{"formula": "cubic dysprosia", "case": "N at an interstitial site", "xc": "HSE06", "remark": "a lower state may be missing; the host's gap may be too narrow; this method missed its lab check; 4f levels left out", "charge-state transition level (3+/2+) referenced to the VBM [eV]": 0.72, "charge-state transition level (3+/2+) under the CBM [eV]": 4.75, "charge-state transition level (2+/0) referenced to the VBM [eV]": 1.97, "charge-state transition level (2+/0) under the CBM [eV]": 3.51, "charge-state transition level (0/−) referenced to the VBM [eV]": 2.95, "charge-state transition level (0/−) under the CBM [eV]": 2.53}
{"formula": "Ge_Sn in free-standing monolayer 1T-SnSe2", "xc": "r2SCAN+rVV10 + spin-orbit coupling", "remark": "depends on the cell's size; one charge is never the lowest in HSE06 (negative U); such values missed their lab check", "charge-state transition level (+/0) referenced to the VBM [eV]": -0.68, "charge-state transition level (+/0) under the CBM [eV]": 1.75, "ε(+1/0) vs. vacuum [eV]": -6.97}
{"formula": "interstitial vanadium inside the layer in free-standing monolayer 2H-MoTe2", "xc": "dielectric-dependent range-separated hybrid r2SCAN", "remark": "the defect holds the carrier little better than the perfect sheet does; such values missed their lab check", "charge-state transition level (0/−) referenced to the VBM [eV]": 1.69, "charge-state transition level (0/−) under the CBM [eV]": 0.22, "ε(0/-1) vs. vacuum [eV]": -3.71, "charge-state transition level (−/2−) referenced to the VBM [eV]": 2.18, "charge-state transition level (−/2−) under the CBM [eV]": -0.27, "ε(-1/-2) vs. vacuum [eV]": -3.22}
{"formula": "vacancy of Mo in free-standing monolayer MoS2 (2H) under 2% biaxial compression", "xc": "r2SCAN+rVV10", "remark": "such values missed their lab check", "charge-state transition level (+/0) referenced to the VBM [eV]": 0.02, "charge-state transition level (+/0) under the CBM [eV]": 2.00, "ε(+1/0) vs. vacuum [eV]": -6.08, "charge-state transition level (0/−) referenced to the VBM [eV]": 1.16, "charge-state transition level (0/−) under the CBM [eV]": 0.87, "ε(0/-1) vs. vacuum [eV]": -4.95}
{"formula": "polar orthorhombic zirconium dioxide", "case": "Ar at an interstitial site", "xc": "HSE06", "remark": "the carriers may be the host's own; a lower state may be missing; a charge may not be stable; the host's gap may be too narrow; this method missed its lab check", "charge-state transition level (0/−) referenced to the VBM [eV]": 4.70, "charge-state transition level (0/−) under the CBM [eV]": 0.83, "charge-state transition level (−/2−) referenced to the VBM [eV]": 4.86, "charge-state transition level (−/2−) under the CBM [eV]": 0.67}
{"formula": "rutile tin dioxide", "case": "Ti dopant on a Sn site", "xc": "HSE06", "remark": "less sure for a partly filled d or f shell; a charge may not be stable; the carriers may be the host's own; the host's gap may be too narrow; this method missed its lab check", "charge-state transition level (2+/0) referenced to the VBM [eV]": 0.21, "charge-state transition level (2+/0) under the CBM [eV]": 2.65}
{"formula": "Sn on W's site beside a vacancy of Se in free-standing monolayer 2H-WSe2", "xc": "rev-vdW-DF2", "remark": "such values missed their lab check", "charge-state transition level (−/2−) referenced to the VBM [eV]": 1.67, "charge-state transition level (−/2−) under the CBM [eV]": -0.07, "ε(-1/-2) vs. vacuum [eV]": -3.65}
{"formula": "α-quartz silica", "case": "Si vacancy, net spin 1 μB at charge -3 and 0 μB at charge -4, in a metastable form at charge -4", "xc": "DD-r2SCAN", "remark": "an unsure charge correction", "charge-state transition level (3−/4−) referenced to the VBM [eV]": 7.03, "charge-state transition level (3−/4−) under the CBM [eV]": 3.55}
{"formula": "free-standing GaSe monolayer with Sn at the Ga site", "xc": "r2SCAN+rVV10 + spin-orbit coupling", "remark": "such values missed their lab check", "charge-state transition level (+/0) referenced to the VBM [eV]": 1.52, "charge-state transition level (+/0) under the CBM [eV]": 1.04, "ε(+1/0) vs. vacuum [eV]": -4.53, "charge-state transition level (0/−) referenced to the VBM [eV]": 2.05, "charge-state transition level (0/−) under the CBM [eV]": 0.52, "ε(0/-1) vs. vacuum [eV]": -4.01}
{"formula": "3C-SiC", "sg": "F-43m", "case": "Rh on Si's site, in its lowest form at each charge", "xc": "HSE06", "remark": "not checked against measurements", "charge-state transition level (+/0) referenced to the VBM [eV]": 1.69, "pressure coefficient of the (+1/0) transition level relative to the valence band maximum [meV/GPa]": 5, "pressure coefficient of the (+1/0) transition level relative to the conduction band, as depth below the CBM [meV/GPa]": -8}
{"formula": "CuAu-ordered GaAlAs2", "sg": "P-4m2", "case": "Cd on Ga's site, an ordered alloy", "xc": "HSE06", "remark": "may be too deep; not checked against measurements", "charge-state transition level (0/−) referenced to the VBM [eV]": 0.28, "charge-state transition level (0/−) under the CBM [eV]": 1.56}
{"formula": "InAl7N8", "sg": "Cm", "case": "Si at an interstitial site, an ordered alloy", "xc": "HSE06", "remark": "a lower state may be missing; not converged with the cell's size; the host's gap may be too narrow; this method missed its lab check", "charge-state transition level (2+/0) referenced to the VBM [eV]": 3.37, "charge-state transition level (2+/0) under the CBM [eV]": 1.18, "charge-state transition level (0/−) referenced to the VBM [eV]": 3.49, "charge-state transition level (0/−) under the CBM [eV]": 1.06, "charge-state transition level (−/2−) referenced to the VBM [eV]": 4.20, "charge-state transition level (−/2−) under the CBM [eV]": 0.35}